Relaxed structures from a DFT study of interstitial C at the metastable form of the coincidence interface of C54 TiSi2(001) with N-terminated TiN(111)

They can include metastable forms and reference structures, such as a clean host or a free molecule. Learned potentials proposed many of the starting structures, and made any amorphous part.

A slab (CN76Si80Ti97), relaxed in r2SCAN with the first 59 atoms held:
254
Lattice="11.873 4.1324 0 2.3153 12.3972 0 0 0 33.23" pbc="T T F"
Ti 6.681 12.847 12.448
Ti 1.513 0.639 12.522
Ti 5.979 2.877 12.541
Ti 7.616 5.262 12.514
Ti 4.733 5.464 12.549
Ti 12.098 7.407 12.549
Ti 9.21 7.651 12.517
Ti 6.356 7.856 12.505
Ti 3.435 8.077 12.505
Ti 7.928 10.238 12.548
Ti 5.11 10.427 12.481
Ti 3.102 3.053 12.57
Ti 10.534 5.026 12.566
Ti 1.791 5.681 12.616
Ti 10.799 10.035 12.579
Ti 2.23 10.663 12.608
Ti 12.423 12.433 12.615
Ti 9.538 12.677 12.582
Ti 11.206 15.053 12.567
N 4.486 2.087 13.59
N 1.609 2.26 13.645
N 10.602 6.675 13.614
N 7.726 6.929 13.596
N 1.984 7.333 13.628
N 6.113 4.529 13.705
N 6.452 9.472 13.668
N 5.291 12.108 13.702
N 9.004 4.4 13.827
N 9.258 9.31 13.815
N 3.703 9.65 13.781
N 10.833 11.763 13.75
N 7.948 11.984 13.769
N 2.391 12.278 13.806
N 9.711 14.342 13.759
N 12.093 9.033 13.856
N 12.606 14.183 13.867
N 3.217 4.712 14.22
N 4.814 7.095 14.188
Si 4.128 8.533 15.147
Ti 4.155 11.219 15.131
Si 6.618 12.36 15.052
Ti 9.077 11.016 15.167
Si 8.97 5.514 15.3
Ti 6.744 7.011 15.324
Ti 11.276 15.274 15.314
Si 1.839 1.852 15.378
Ti 4.311 2.91 15.352
Si 6.627 4.293 15.409
Si 4.253 5.746 15.351
Ti 11.431 7.12 15.373
Si 9.136 8.355 15.383
Si 6.536 9.832 15.397
Si 11.361 12.067 15.446
Si 13.204 13.62 15.448
Si 9.004 14.188 15.393
Si 11.645 4.557 15.455
Ti 1.834 7.019 15.526
Si 11.561 9.672 15.485
Si 1.997 4.238 15.583
N 4.492 2.131 6.512
N 1.606 2.35 6.52
N 8.991 4.295 6.523
N 6.107 4.516 6.523
N 3.222 4.738 6.53
N 10.604 6.695 6.522
N 7.722 6.906 6.512
N 4.834 7.121 6.518
N 1.954 7.342 6.543
N 12.217 9.093 6.538
N 9.342 9.304 6.518
N 6.456 9.517 6.503
N 3.566 9.732 6.517
N 10.96 11.694 6.539
N 8.079 11.915 6.509
N 5.188 12.133 6.5
N 2.306 12.348 6.519
N 12.568 14.083 6.536
N 9.697 14.304 6.526
Ti 2.987 1.401 7.331
Ti 11.981 5.747 7.349
Ti 9.1 5.964 7.343
Ti 6.218 6.186 7.342
Ti 7.836 8.576 7.332
Ti 4.951 8.792 7.333
Ti 9.45 10.969 7.347
Ti 6.569 11.188 7.317
Ti 3.688 11.401 7.332
Ti 8.185 13.583 7.337
Ti 7.484 3.575 7.351
Ti 4.6 3.794 7.351
Ti 1.721 4.011 7.361
Ti 3.334 6.402 7.363
Ti 10.717 8.356 7.354
Ti 2.071 9.008 7.37
Ti 12.329 10.752 7.383
Ti 11.067 13.358 7.368
Ti 12.682 15.75 7.355
N 1.493 0.676 8.874
N 5.998 2.849 8.875
N 3.106 3.077 8.881
N 10.494 5.024 8.886
N 7.62 5.236 8.879
N 4.72 5.457 8.894
N 1.838 5.677 8.906
N 12.101 7.426 8.885
N 9.222 7.636 8.881
N 6.335 7.842 8.867
N 3.452 8.063 8.886
N 10.834 10.031 8.911
N 7.962 10.245 8.867
N 5.07 10.464 8.858
N 2.19 10.673 8.89
N 12.447 12.419 8.912
N 9.58 12.639 8.891
N 6.693 12.862 8.865
N 11.199 15.027 8.9
Ti 4.495 2.157 10.019
Ti 1.605 2.348 10.043
Ti 9 4.295 10.035
Ti 10.61 6.686 10.038
Ti 7.711 6.892 10.024
Ti 4.83 7.116 10.024
Ti 9.339 9.3 10.03
Ti 6.45 9.513 10.016
Ti 3.571 9.724 10.036
Ti 8.079 11.912 10.008
Ti 5.183 12.124 9.985
Ti 9.697 14.315 10.037
Ti 6.108 4.52 10.07
Ti 3.227 4.74 10.069
Ti 1.955 7.326 10.096
Ti 12.222 9.088 10.064
Ti 10.96 11.697 10.091
Ti 2.311 12.333 10.059
Ti 12.584 14.076 10.069
N 6.578 11.177 11.228
N 2.993 1.411 11.26
N 7.504 3.576 11.299
N 4.599 3.806 11.309
N 1.727 4.014 11.32
N 12.001 5.738 11.29
N 9.12 5.966 11.294
N 6.206 6.177 11.291
N 3.331 6.391 11.328
N 10.718 8.375 11.299
N 7.827 8.576 11.267
N 4.96 8.772 11.256
N 2.068 9.005 11.328
N 9.432 10.984 11.323
N 3.706 11.385 11.295
N 11.063 13.375 11.332
N 8.192 13.595 11.264
N 12.706 15.745 11.328
N 12.322 10.753 11.353
Ti 3.024 9.072 17.39
Ti 7.819 9.067 17.426
Si 7.788 11.806 17.398
Ti 10.167 13.201 17.434
Ti 5.48 13.252 17.368
Si 7.788 3.55 17.546
Ti 5.46 4.993 17.481
Ti 10.215 4.952 17.47
Si 5.426 7.726 17.489
Si 10.209 10.426 17.53
Si 5.446 10.573 17.469
Si 2.997 11.79 17.48
Si 12.578 14.678 17.533
Si 0.787 2.262 17.624
Si 5.508 2.257 17.571
Si 3.121 3.594 17.588
Si 3.152 6.347 17.562
Si 7.915 6.365 17.552
Si 10.183 7.652 17.586
Ti 12.632 9.09 17.647
Si 12.512 11.774 17.698
Si 3.12 2.19 19.629
Si 5.508 6.388 19.619
Si 3.022 7.738 19.642
Si 7.84 7.696 19.628
Ti 5.449 9.118 19.612
Si 3.107 10.481 19.614
Si 7.884 10.486 19.553
Si 10.172 11.804 19.628
Si 5.38 11.862 19.568
Ti 7.818 13.194 19.607
Ti 0.723 0.796 19.682
Si 0.697 3.544 19.734
Si 5.444 3.574 19.657
Si 10.156 3.578 19.672
Ti 3.107 4.979 19.687
Ti 7.855 4.952 19.687
Si 10.27 6.328 19.676
Ti 10.234 9.07 19.695
Ti 12.547 13.259 19.698
Si 10.228 14.61 19.653
Si 12.609 10.488 19.751
Si 4.291 1.523 21.708
Si 6.67 8.373 21.728
Ti 6.609 11.108 21.657
Ti 1.951 2.917 21.815
Ti 6.658 2.858 21.788
Si 4.321 4.331 21.806
Si 9.076 4.27 21.843
Si 1.883 5.665 21.822
Si 6.608 5.661 21.787
Ti 4.271 7.005 21.751
Ti 9.042 7.017 21.802
Si 1.912 8.462 21.832
Si 4.235 9.785 21.789
Si 8.979 9.763 21.763
Ti 11.368 11.155 21.837
Si 4.277 12.522 21.812
Si 9.056 12.541 21.76
Ti 13.751 15.298 21.763
Si 11.419 5.652 21.866
Si 11.419 8.416 21.894
Si 11.3 13.885 21.903
Si 6.601 12.402 23.699
Si 2.121 1.518 23.848
Si 6.818 4.333 23.823
Si 4.29 8.342 23.794
Si 6.768 9.717 23.794
Ti 4.331 2.973 23.933
Si 11.482 4.251 23.896
Si 8.905 8.474 23.863
Ti 8.949 11.102 23.946
Si 8.649 13.715 23.932
Si 13.637 14.056 23.926
Si 1.97 4.411 23.997
Si 4.111 5.653 23.976
Si 9.063 5.685 23.979
Ti 6.672 7.049 23.968
Ti 1.964 7.088 23.979
Si 11.637 9.732 23.99
Si 11.536 12.425 24.005
Ti 11.452 7.024 24.116
Ti 4.322 11.154 24.052
Ti 11.361 15.344 24.118
C 5.41 4.743 25.067
Si 3.054 8.967 25.7
Si 10.079 9.406 25.731
Si 9.935 12.77 25.679
Si 5.564 8.889 25.79
Si 6.639 11.018 25.85
Ti 6.144 13.506 25.812
Si 1.095 1.159 25.908
Ti 6.682 2.758 25.957
Si 2.395 3.276 26.018
Ti 10.465 4.965 26.014
Si 9.268 7.197 25.979
Ti 7.53 5.283 26.063
Ti 12.333 13.691 26.071
Si 4.572 3.853 26.625
Si 8.882 3.349 26.948

A slab (N76Si80Ti97, net moment 1.1 μB), relaxed in r2SCAN with the first 59 atoms held:
253
Lattice="11.873 4.1324 0 2.3153 12.3972 0 0 0 33.23" pbc="T T F"
Ti 6.681 12.847 12.448
Ti 1.513 0.639 12.522
Ti 5.979 2.877 12.541
Ti 7.616 5.262 12.514
Ti 4.733 5.464 12.549
Ti 12.098 7.407 12.549
Ti 9.21 7.651 12.517
Ti 6.356 7.856 12.505
Ti 3.435 8.077 12.505
Ti 7.928 10.238 12.548
Ti 5.11 10.427 12.481
Ti 3.102 3.053 12.57
Ti 10.534 5.026 12.566
Ti 1.791 5.681 12.616
Ti 10.799 10.035 12.579
Ti 2.23 10.663 12.608
Ti 12.423 12.433 12.615
Ti 9.538 12.677 12.582
Ti 11.206 15.053 12.567
N 4.486 2.087 13.59
N 1.609 2.26 13.645
N 10.602 6.675 13.614
N 7.726 6.929 13.596
N 1.984 7.333 13.628
N 6.113 4.529 13.705
N 6.452 9.472 13.668
N 5.291 12.108 13.702
N 9.004 4.4 13.827
N 9.258 9.31 13.815
N 3.703 9.65 13.781
N 10.833 11.763 13.75
N 7.948 11.984 13.769
N 2.391 12.278 13.806
N 9.711 14.342 13.759
N 12.093 9.033 13.856
N 12.606 14.183 13.867
N 3.217 4.712 14.22
N 4.814 7.095 14.188
Si 4.128 8.533 15.147
Ti 4.155 11.219 15.131
Si 6.618 12.36 15.052
Ti 9.077 11.016 15.167
Si 8.97 5.514 15.3
Ti 6.744 7.011 15.324
Ti 11.276 15.274 15.314
Si 1.839 1.852 15.378
Ti 4.311 2.91 15.352
Si 6.627 4.293 15.409
Si 4.253 5.746 15.351
Ti 11.431 7.12 15.373
Si 9.136 8.355 15.383
Si 6.536 9.832 15.397
Si 11.361 12.067 15.446
Si 13.204 13.62 15.448
Si 9.004 14.188 15.393
Si 11.645 4.557 15.455
Ti 1.834 7.019 15.526
Si 11.561 9.672 15.485
Si 1.997 4.238 15.583
N 4.492 2.131 6.512
N 1.606 2.35 6.52
N 8.991 4.295 6.523
N 6.107 4.516 6.523
N 3.222 4.738 6.53
N 10.604 6.694 6.522
N 7.722 6.906 6.512
N 4.834 7.121 6.518
N 1.954 7.342 6.543
N 12.217 9.093 6.538
N 9.342 9.304 6.518
N 6.456 9.517 6.503
N 3.566 9.732 6.517
N 10.96 11.694 6.539
N 8.079 11.915 6.509
N 5.188 12.133 6.5
N 2.307 12.348 6.519
N 12.568 14.083 6.536
N 9.697 14.304 6.526
Ti 2.987 1.401 7.331
Ti 11.981 5.747 7.349
Ti 9.1 5.964 7.343
Ti 6.218 6.186 7.342
Ti 7.836 8.576 7.332
Ti 4.951 8.792 7.333
Ti 9.45 10.969 7.347
Ti 6.569 11.188 7.318
Ti 3.688 11.401 7.332
Ti 8.185 13.583 7.337
Ti 7.484 3.575 7.351
Ti 4.6 3.794 7.351
Ti 1.721 4.011 7.361
Ti 3.334 6.402 7.363
Ti 10.717 8.356 7.354
Ti 2.071 9.008 7.37
Ti 12.329 10.751 7.383
Ti 11.067 13.358 7.368
Ti 12.682 15.75 7.356
N 1.493 0.676 8.874
N 5.998 2.849 8.875
N 3.106 3.077 8.881
N 10.495 5.024 8.886
N 7.62 5.236 8.88
N 4.72 5.457 8.894
N 1.838 5.677 8.906
N 12.101 7.426 8.886
N 9.222 7.636 8.881
N 6.335 7.842 8.867
N 3.452 8.063 8.886
N 10.834 10.031 8.911
N 7.962 10.245 8.867
N 5.07 10.464 8.858
N 2.19 10.673 8.89
N 12.447 12.419 8.912
N 9.58 12.639 8.891
N 6.693 12.862 8.865
N 11.199 15.027 8.9
Ti 4.495 2.158 10.019
Ti 1.605 2.348 10.042
Ti 9 4.295 10.035
Ti 10.61 6.686 10.038
Ti 7.711 6.893 10.024
Ti 4.83 7.116 10.024
Ti 9.339 9.3 10.03
Ti 6.451 9.513 10.017
Ti 3.571 9.724 10.036
Ti 8.079 11.912 10.007
Ti 5.183 12.124 9.986
Ti 9.697 14.315 10.037
Ti 6.108 4.52 10.07
Ti 3.227 4.74 10.069
Ti 1.955 7.325 10.096
Ti 12.222 9.088 10.064
Ti 10.96 11.697 10.091
Ti 2.311 12.333 10.059
Ti 12.584 14.076 10.069
N 6.578 11.177 11.229
N 2.993 1.411 11.26
N 7.504 3.576 11.299
N 4.599 3.806 11.309
N 1.727 4.014 11.32
N 12.001 5.738 11.29
N 9.12 5.966 11.294
N 6.207 6.177 11.292
N 3.331 6.391 11.328
N 10.719 8.375 11.298
N 7.827 8.577 11.268
N 4.96 8.772 11.256
N 2.068 9.005 11.328
N 9.432 10.984 11.323
N 3.706 11.385 11.295
N 11.063 13.374 11.332
N 8.193 13.595 11.264
N 12.706 15.745 11.328
N 12.322 10.753 11.353
Ti 3.024 9.077 17.382
Ti 7.821 9.068 17.43
Si 7.788 11.799 17.407
Ti 10.168 13.195 17.433
Ti 5.48 13.251 17.377
Si 7.793 3.55 17.54
Ti 5.462 4.996 17.469
Ti 10.216 4.957 17.47
Si 5.426 7.726 17.484
Si 10.209 10.42 17.542
Si 5.452 10.576 17.474
Si 3.005 11.797 17.481
Si 12.577 14.682 17.525
Si 5.504 2.248 17.562
Si 0.785 2.265 17.631
Si 3.122 3.594 17.588
Si 3.154 6.346 17.552
Si 7.919 6.37 17.552
Si 10.183 7.657 17.595
Ti 12.632 9.091 17.656
Si 12.509 11.764 17.699
Si 3.106 2.194 19.633
Si 5.445 3.576 19.621
Si 5.528 6.381 19.602
Si 3.015 7.745 19.61
Si 7.841 7.697 19.64
Ti 5.452 9.114 19.61
Si 3.115 10.483 19.602
Si 7.883 10.481 19.575
Si 5.386 11.86 19.585
Ti 7.82 13.194 19.609
Si 10.235 14.6 19.631
Ti 0.724 0.796 19.688
Si 10.164 3.58 19.664
Ti 3.091 4.989 19.678
Ti 7.849 4.95 19.681
Si 10.268 6.333 19.683
Ti 10.231 9.071 19.718
Si 10.174 11.801 19.653
Ti 12.552 13.262 19.682
Si 0.693 3.544 19.752
Si 12.602 10.496 19.775
Si 4.296 1.508 21.698
Ti 6.67 2.892 21.735
Si 4.355 4.322 21.739
Ti 4.269 7.035 21.677
Si 6.678 8.372 21.738
Ti 6.625 11.136 21.691
Ti 13.772 15.306 21.74
Si 9.07 4.253 21.825
Si 1.871 5.646 21.847
Si 6.61 5.646 21.825
Ti 9.035 7.012 21.817
Si 1.908 8.457 21.81
Si 4.252 9.801 21.772
Si 8.979 9.784 21.803
Si 4.288 12.55 21.837
Si 9.049 12.545 21.777
Ti 1.96 2.937 21.85
Si 11.413 5.645 21.866
Si 11.402 8.404 21.917
Ti 11.365 11.16 21.89
Si 11.315 13.885 21.872
Si 4.323 8.33 23.745
Ti 4.285 2.9 23.83
Si 4.01 5.683 23.755
Si 6.764 9.735 23.793
Si 6.655 12.518 23.775
Si 2.035 1.553 23.894
Si 6.695 4.189 23.914
Si 11.41 4.219 23.89
Si 9.001 5.608 23.948
Si 8.877 8.472 23.873
Si 8.812 13.922 23.879
Si 13.656 14.041 23.872
Ti 6.654 7.027 24.035
Ti 1.908 7.123 23.976
Si 11.672 9.655 24.047
Ti 4.335 11.138 24.021
Ti 8.95 11.148 24.038
Si 11.477 12.475 24.031
Ti 11.358 6.99 24.099
Ti 11.323 15.284 24.085
Si 1.999 4.347 24.207
Si 5.166 5.082 25.655
Si 3.158 8.998 25.65
Si 10.093 9.279 25.743
Si 0.867 0.891 25.783
Si 5.592 8.901 25.767
Si 6.7 11.041 25.839
Si 10.046 13.256 25.786
Si 9.23 7.085 25.949
Ti 5.761 13.368 25.944
Ti 10.262 4.736 26.049
Ti 12.585 13.517 26.035
Ti 5.968 2.719 26.134
Ti 7.652 5.072 26.073
Si 3.342 3.523 26.18
Si 10.94 15.295 26.846

A slab (N76Si80Ti97), relaxed in r2SCAN with the first 59 atoms held:
253
Lattice="11.873 4.1324 0 2.3153 12.3972 0 0 0 33.23" pbc="T T F"
Ti 6.681 12.847 12.448
Ti 1.513 0.639 12.522
Ti 5.979 2.877 12.541
Ti 7.616 5.262 12.514
Ti 4.733 5.464 12.549
Ti 12.098 7.407 12.549
Ti 9.21 7.651 12.517
Ti 6.356 7.856 12.505
Ti 3.435 8.077 12.505
Ti 7.928 10.238 12.548
Ti 5.11 10.427 12.481
Ti 3.102 3.053 12.57
Ti 10.534 5.026 12.566
Ti 1.791 5.681 12.616
Ti 10.799 10.035 12.579
Ti 2.23 10.663 12.608
Ti 12.423 12.433 12.615
Ti 9.538 12.677 12.582
Ti 11.206 15.053 12.567
N 4.486 2.087 13.59
N 1.609 2.26 13.645
N 10.602 6.675 13.614
N 7.726 6.929 13.596
N 1.984 7.333 13.628
N 6.113 4.529 13.705
N 6.452 9.472 13.668
N 5.291 12.108 13.702
N 9.004 4.4 13.827
N 9.258 9.31 13.815
N 3.703 9.65 13.781
N 10.833 11.763 13.75
N 7.948 11.984 13.769
N 2.391 12.278 13.806
N 9.711 14.342 13.759
N 12.093 9.033 13.856
N 12.606 14.183 13.867
N 3.217 4.712 14.22
N 4.814 7.095 14.188
Si 4.128 8.533 15.147
Ti 4.155 11.219 15.131
Si 6.618 12.36 15.052
Ti 9.077 11.016 15.167
Si 8.97 5.514 15.3
Ti 6.744 7.011 15.324
Ti 11.276 15.274 15.314
Si 1.839 1.852 15.378
Ti 4.311 2.91 15.352
Si 6.627 4.293 15.409
Si 4.253 5.746 15.351
Ti 11.431 7.12 15.373
Si 9.136 8.355 15.383
Si 6.536 9.832 15.397
Si 11.361 12.067 15.446
Si 13.204 13.62 15.448
Si 9.004 14.188 15.393
Si 11.645 4.557 15.455
Ti 1.834 7.019 15.526
Si 11.561 9.672 15.485
Si 1.997 4.238 15.583
N 4.492 2.131 6.512
N 1.606 2.35 6.52
N 8.991 4.295 6.523
N 6.107 4.516 6.523
N 3.222 4.738 6.53
N 10.604 6.695 6.522
N 7.722 6.906 6.512
N 4.834 7.121 6.518
N 1.954 7.342 6.543
N 12.217 9.093 6.538
N 9.342 9.304 6.518
N 6.456 9.517 6.503
N 3.566 9.732 6.517
N 10.96 11.694 6.539
N 8.079 11.915 6.509
N 5.188 12.133 6.5
N 2.306 12.348 6.519
N 12.568 14.083 6.536
N 9.697 14.304 6.526
Ti 2.987 1.401 7.331
Ti 11.981 5.747 7.349
Ti 9.1 5.964 7.343
Ti 6.218 6.186 7.342
Ti 7.836 8.576 7.332
Ti 4.951 8.792 7.333
Ti 9.45 10.969 7.347
Ti 6.569 11.188 7.317
Ti 3.688 11.401 7.332
Ti 8.185 13.583 7.337
Ti 7.484 3.576 7.351
Ti 4.6 3.794 7.351
Ti 1.721 4.011 7.361
Ti 3.334 6.402 7.363
Ti 10.717 8.356 7.354
Ti 2.071 9.008 7.37
Ti 12.329 10.752 7.383
Ti 11.067 13.358 7.368
Ti 12.682 15.75 7.355
N 1.493 0.676 8.874
N 5.998 2.849 8.876
N 3.106 3.077 8.881
N 10.495 5.024 8.886
N 7.62 5.236 8.879
N 4.72 5.457 8.894
N 1.838 5.677 8.906
N 12.101 7.426 8.886
N 9.222 7.636 8.881
N 6.335 7.842 8.867
N 3.453 8.063 8.886
N 10.834 10.031 8.91
N 7.962 10.245 8.867
N 5.07 10.464 8.858
N 2.19 10.673 8.89
N 12.447 12.419 8.912
N 9.58 12.639 8.891
N 6.693 12.863 8.865
N 11.199 15.027 8.9
Ti 4.495 2.157 10.019
Ti 1.605 2.348 10.043
Ti 9 4.295 10.035
Ti 10.61 6.686 10.037
Ti 7.711 6.893 10.024
Ti 4.83 7.116 10.024
Ti 9.339 9.3 10.03
Ti 6.451 9.513 10.016
Ti 3.571 9.724 10.036
Ti 8.079 11.912 10.008
Ti 5.183 12.124 9.986
Ti 9.697 14.315 10.037
Ti 6.108 4.52 10.07
Ti 3.227 4.74 10.069
Ti 1.955 7.326 10.096
Ti 12.222 9.088 10.064
Ti 10.96 11.698 10.091
Ti 2.311 12.333 10.059
Ti 12.584 14.076 10.069
N 6.578 11.177 11.229
N 2.993 1.411 11.26
N 7.504 3.576 11.299
N 4.599 3.806 11.309
N 1.727 4.014 11.32
N 12.001 5.738 11.29
N 9.12 5.966 11.294
N 6.206 6.177 11.291
N 3.331 6.391 11.327
N 10.719 8.375 11.299
N 7.827 8.576 11.267
N 4.96 8.772 11.256
N 2.068 9.005 11.328
N 9.433 10.984 11.323
N 3.706 11.385 11.295
N 11.063 13.375 11.332
N 8.192 13.595 11.264
N 12.706 15.745 11.327
N 12.322 10.753 11.353
Ti 3.026 9.069 17.383
Ti 7.819 9.069 17.425
Si 7.788 11.809 17.399
Ti 5.478 13.249 17.365
Ti 10.166 13.205 17.442
Ti 5.462 4.986 17.483
Ti 10.214 4.951 17.468
Si 5.429 7.713 17.489
Si 10.209 10.436 17.534
Si 5.447 10.57 17.465
Si 2.994 11.781 17.47
Si 12.574 14.674 17.54
Si 0.784 2.267 17.617
Si 5.509 2.255 17.577
Si 7.787 3.544 17.556
Si 3.123 3.593 17.586
Si 3.152 6.342 17.556
Si 7.913 6.363 17.551
Si 10.183 7.659 17.58
Ti 12.632 9.093 17.646
Si 12.512 11.775 17.704
Si 3.116 2.189 19.619
Si 5.533 6.371 19.627
Si 3.025 7.741 19.621
Si 7.84 7.7 19.624
Ti 5.449 9.111 19.596
Si 3.11 10.473 19.604
Si 7.874 10.493 19.556
Si 10.156 11.816 19.641
Si 5.381 11.85 19.565
Ti 7.814 13.198 19.616
Ti 0.724 0.789 19.654
Si 0.7 3.544 19.73
Si 5.456 3.559 19.678
Si 10.142 3.583 19.676
Ti 3.109 4.981 19.681
Ti 7.856 4.951 19.689
Si 10.255 6.333 19.661
Ti 10.228 9.08 19.692
Ti 12.543 13.255 19.713
Si 10.215 14.617 19.688
Si 12.609 10.484 19.757
Si 4.267 1.537 21.709
Ti 4.261 7.013 21.711
Si 6.664 8.377 21.714
Ti 6.606 11.129 21.672
Ti 13.753 15.277 21.743
Ti 1.933 2.864 21.807
Si 4.319 4.312 21.793
Si 6.632 5.616 21.828
Si 11.397 5.639 21.792
Si 1.903 5.654 21.832
Ti 9.04 7.024 21.797
Si 4.237 9.769 21.757
Si 8.971 9.787 21.758
Ti 11.361 11.158 21.839
Si 4.284 12.521 21.79
Si 9.042 12.579 21.796
Ti 6.657 2.9 21.875
Si 9.055 4.273 21.872
Si 1.908 8.416 21.852
Si 11.419 8.439 21.873
Si 11.307 13.889 21.916
Si 6.556 12.491 23.697
Si 11.542 4.27 23.808
Si 4.317 8.344 23.767
Si 6.773 9.728 23.786
Ti 4.206 2.947 23.914
Si 1.783 4.276 23.89
Si 4.434 5.692 23.861
Si 8.941 8.493 23.856
Si 13.668 14.046 23.911
Si 1.941 1.371 24.016
Si 9.092 5.671 23.983
Ti 2.032 7.025 24.047
Ti 6.724 7.072 23.958
Ti 11.415 7.053 24.011
Si 11.606 9.758 24.004
Ti 4.32 11.103 23.998
Ti 8.932 11.124 23.951
Si 11.576 12.397 24.016
Si 8.656 13.776 24.006
Si 6.524 4.406 24.118
Ti 11.376 15.332 24.129
Si 3.097 8.984 25.686
Si 10.054 9.487 25.742
Si 9.965 12.697 25.709
Si 3.01 5.181 25.759
Si 5.58 8.902 25.771
Si 6.601 11.065 25.823
Si 1.914 2.822 25.943
Ti 10.789 5.121 25.925
Ti 6.341 13.603 25.858
Si 9.401 7.225 25.959
Ti 6.955 2.698 26.124
Ti 12.402 13.63 26.058
Ti 7.726 5.287 26.168
Si 4.861 3.876 26.353
Si 9.226 3.425 26.878
